Computed values

At the LAK on r²SCAN geometries level, an O atom (bonded to 2 In and 1 Ga; to 3 In and 1 Ga without the defect; 3.57 Å from the defect) at an O vacancy (charge +2; the missing O was bonded to 2 In and 1 Ga; nearest metals Ga at 2.0 Å, In at 2.3 Å, In at 2.6 Å, Ga at 2.9 Å and Ga at 3.7 Å) in amorphous indium-gallium oxide (2:1 In:Ga) (remark: such values missed their lab check; a learned potential made the glass) shows a ¹⁷O NMR quadrupolar coupling parameter C_Q of 4.01 MHz.
According to LAK on r²SCAN geometries, an O atom (bonded to 1 Ga and 3 Zn; 3.08 Å from the defect) at interstitial H (charge +1; as a hydroxyl; nearest metals Zn at 2.5 Å, Zn at 2.5 Å, Zn at 2.5 Å, Zn at 2.8 Å and Zn at 2.8 Å) in amorphous gallium-zinc oxide (1:2 Ga:Zn) (remark: such values missed their lab check; a learned potential made the glass) has a ¹⁷O NMR quadrupolar coupling parameter C_Q of -2.33 MHz.
At the HSE06 on r²SCAN geometries level, an O atom (bonded to 1 Ga and 3 Zn; 3.00 Å from the defect) at interstitial H (charge +1; as a hydroxyl; nearest metals Ga at 2.4 Å, Zn at 2.4 Å, Ga at 2.7 Å, Ga at 2.7 Å and Zn at 2.9 Å) in amorphous gallium-zinc oxide (1:1 Ga:Zn) (remark: such values missed their lab check; a learned potential made the glass; includes a lasting rearrangement of the glass) shows a ¹⁷O NMR quadrupolar coupling parameter C_Q of 1.65 MHz.
According to r²SCAN with semicore states, an O atom (bonded to 3 Ga at 1.84 to 1.93 Å) in amorphous Ga<sub>2</sub>O<sub>3</sub> (a-Ga<sub>2</sub>O<sub>3</sub>) (non-defective cell, melt-quench realization 5) (remark: such values missed their lab check; a learned potential made the glass) has a ¹⁷O NMR quadrupolar coupling parameter C_Q of 6.24 MHz.
At the HSE06 on r²SCAN geometries level, an O atom (bonded to 1 In, 1 Ga and 2 Zn; 2.73 Å from the defect) at an O vacancy (charge 0; the missing O was bonded to 2 In and 1 Zn; nearest metals In at 2.0 Å, Zn at 2.3 Å, In at 2.6 Å, Zn at 2.6 Å and In at 3.0 Å) in amorphous indium gallium zinc oxide with an atomic ratio of In:Ga:Zn = 2:1:3 (remark: such values missed their lab check; a learned potential made the glass; it may ionize in a larger cell) shows a ¹⁷O NMR quadrupolar coupling parameter C_Q of -2.25 MHz.
At the HSE06 on r²SCAN geometries level, an O atom (bonded to 1 In and 2 Ga; 3.37 Å from the defect) at an O vacancy (charge +2; the missing O was bonded to 1 In and 2 Ga; nearest metals Ga at 2.5 Å, In at 2.7 Å, In at 3.4 Å, Ga at 3.6 Å and Ga at 3.7 Å) in amorphous indium-gallium oxide (1:5 In:Ga) (remark: such values missed their lab check; a learned potential made the glass; includes a lasting rearrangement of the glass) shows a ¹⁷O NMR quadrupolar coupling parameter C_Q of 5.55 MHz.
At the LAK on r²SCAN geometries level, an O atom (bonded to 2 In and 2 Zn at 1.90 to 2.23 Å) in amorphous indium gallium zinc oxide with an atomic ratio of In:Ga:Zn = 2:3:1 (non-defective cell, melt-quench realization 6) (remark: such values missed their lab check; a learned potential made the glass) shows a ¹⁷O NMR quadrupolar coupling parameter C_Q of -1.62 MHz.
According to LAK on r²SCAN geometries, an O atom (bonded to 1 In and 2 Ga at 1.87 to 2.17 Å) in amorphous indium-gallium oxide (1:2 In:Ga) (non-defective cell, melt-quench realization 8) (remark: such values missed their lab check; a learned potential made the glass) has a ¹⁷O NMR quadrupolar coupling parameter C_Q of 3.44 MHz.
At the r2SCAN level, an O atom (bonded to 1 Ga and 2 Zn; 2.72 Å from the defect) at an O vacancy holding one H (charge +1; as H on metal; the missing O was bonded to 2 Ga and 1 Zn; nearest metals Ga at 1.8 Å, Zn at 2.1 Å, Ga at 2.7 Å, Ga at 3.6 Å and Ga at 3.6 Å) in amorphous gallium-zinc oxide (2:1 Ga:Zn) (remark: such values missed their lab check; a learned potential made the glass) shows a ¹⁷O NMR quadrupolar coupling parameter C_Q of 5.45 MHz and an asymmetry η<sub>Q</sub> of the quadrupole coupling tensor of 0.65.
At the LAK on r²SCAN geometries level, an O atom (bonded to 2 In and 3 Zn; 2.96 Å from the defect) at interstitial H (charge -1; as H on metal; nearest metals In at 1.8 Å, Zn at 2.7 Å, In at 2.8 Å, Zn at 2.9 Å and Zn at 2.9 Å) in amorphous In-Zn oxide (In:Zn = 1:5) (remark: such values missed their lab check; a learned potential made the glass; usually not the lowest form at this charge; includes a lasting rearrangement of the glass) shows a ¹⁷O NMR quadrupolar coupling parameter C_Q of 1.83 MHz.
According to LAK on r²SCAN geometries, an O atom (bonded to 3 In and 1 Ga; to 2 In and 1 Ga without the defect; 3.65 Å from the defect) at an O vacancy (charge +2; the missing O was bonded to 3 In and 1 Ga; nearest metals In at 2.4 Å, In at 2.4 Å, Ga at 2.5 Å, In at 2.6 Å and Ga at 3.1 Å) in amorphous indium-gallium oxide (1:1 In:Ga) (remark: such values missed their lab check; a learned potential made the glass; includes a lasting rearrangement of the glass) has a ¹⁷O NMR quadrupolar coupling parameter C_Q of -2.19 MHz.
According to LAK on r²SCAN geometries, an O atom (bonded to 1 In and 2 Ga; 2.91 Å from the defect) at an O vacancy (charge 0; the missing O was bonded to 2 Ga and 1 Zn; nearest metals Ga at 1.6 Å, Ga at 1.9 Å, Zn at 2.6 Å, Ga at 3.0 Å and Ga at 3.1 Å) in amorphous In-Ga-Zn oxide (In:Ga:Zn = 1:2:1) (remark: such values missed their lab check; a learned potential made the glass) has a ¹⁷O NMR quadrupolar coupling parameter C_Q of 3.60 MHz.